Calculated properties

When InCsTe2 (C2/c) is calculated with r²SCAN+rVV10, the formation energy is -0.88 eV per atom.
When Cu7Ba5K7O12 (C2/m) is calculated with r²SCAN+U, the formation energy is -1.70 eV per atom.
We ran r2SCAN on SnMgSrO4 (Pmc21) and found that its formation energy is -2.56 eV per atom.
We ran r2SCAN on Ca2Zr7O16 (R-3) and found that its formation energy is -3.69 eV per atom.
We ran r²SCAN+rVV10 on InAgTeSe (Cc) and found that its formation energy is -0.41 eV per atom.
We ran r²SCAN+rVV10 on B3ON2H (Cm) and found that its formation energy is -1.37 eV per atom.
When Co5Si9P (P-1) is calculated with r2SCAN, the formation energy is -0.40 eV per atom.
As measured, As2O3 (P21/c) has a formation enthalpy of -313 kcal/mol for As4O6, or -1.36 eV/atom (monoclinic, 298 K). When claudetite (arsenic trioxide) (P21/c) is calculated with r²SCAN+D4, the formation energy is -1.29 eV per atom.
When SbBrF2 (P21/c) is calculated with r²SCAN+D4, the formation energy is -1.84 eV per atom.
We ran r2SCAN on Fe2Mn2AsS (Cmcm) and found that its formation energy is -0.47 eV per atom.
We ran r2SCAN on RbB2PO6 (I-42d) and found that its formation energy is -2.52 eV per atom.
When Zn4SbPI2 (I-42m) is calculated with r²SCAN+rVV10, the formation energy is -0.31 eV per atom.
When LaAlN2 (C2/c) is calculated with HSE06, the formation energy is -1.42 eV per atom.
We ran r2SCAN on W2VCa2Rb3O12 (C2/c) and found that its formation energy is -2.65 eV per atom.
When Nb4Ti5Cu2O21 (C2) is calculated with HSE06, the formation energy is -2.68 eV per atom.
We ran r2SCAN on Ta4Na3KSi8O28 (P1) and found that its formation energy is -2.95 eV per atom.